{"compound": "Nb2Ti3N5", "space_group": "C2/m", "system": "C incorporated on the N sublattice (site 3 of 3), 1 in every 15 substituted", "method": "PBEsol", "substitution energy [eV]": 1.55}
{"compound": "thortveitite-type yttrium pyrosilicate", "system": "Ti incorporated on the Y sublattice, 1 in every 8 substituted", "method": "MACE-MPA-0 (machine-learned potential)", "substitution energy [eV]": 2.55}
{"compound": "HgK4P2", "space_group": "R-3m", "system": "Na incorporated on the K sublattice (10-fold site), 1 in every 16 substituted", "method": "PBEsol", "substitution energy [eV]": 0.25}
{"compound": "ordered Cd0.4Zn0.6S0.8Se0.2", "space_group": "Cm", "system": "Br incorporated on the S sublattice (site 4 of 4), 1 in every 12 substituted", "method": "PBE", "substitution energy [eV]": 1.19}
{"compound": "Si4Ge3C", "space_group": "P-43m", "system": "P substituting for Ge, 1 in 12", "method": "PBE", "substitution energy [eV]": -0.37}
{"compound": "ZnBa2Ge2O7", "space_group": "P-42_1m", "system": "Al incorporated on the Ge sublattice, 1 in every 4 substituted", "method": "MACE-MPA-0+D3(BJ) (machine-learned potential)", "substitution energy [eV]": -1.52}
{"compound": "zinc-blende indium(III) arsenide", "space_group": "F-43m", "system": "Se incorporated on the As sublattice, 1 in every 16 substituted", "method": "rev-vdW-DF2", "remark": "doubtful: it includes the strain energy of another functional's geometry", "substitution energy [eV]": -0.17}
{"compound": "TaZrHfSe6", "system": "Bi incorporated on the Se sublattice (next to 2 Ta and 1 Zr) in a sheet, 1 in every 18 substituted", "method": "PBEsol", "remark": "doubtful", "substitution energy [eV]": 2.02}
{"compound": "Hg3S2Te", "space_group": "C2", "system": "Se incorporated on the S sublattice, 1 in every 8 substituted", "method": "PBE+D3(BJ)", "substitution energy [eV]": 0.08}
{"compound": "ordered CdSe0.5Te0.5", "space_group": "R3m", "system": "Al incorporated on the Cd sublattice (next to 3 Se and 1 Te), 1 in every 14 substituted", "method": "PBE+D4", "remark": "doubtful: it includes the strain energy of another functional's geometry", "substitution energy [eV]": 0.47}
{"compound": "ScSnSe2I", "space_group": "I-4m2", "system": "In substituting for Sn, 1 in 5", "method": "PET-OMat-S (machine-learned potential)", "substitution energy [eV]": -0.05}
{"compound": "ordered GeS1.5Se0.5", "system": "As incorporated on the Se sublattice in a sheet, 1 in every 6 substituted", "method": "PBEsol", "remark": "doubtful", "substitution energy [eV]": 1.00}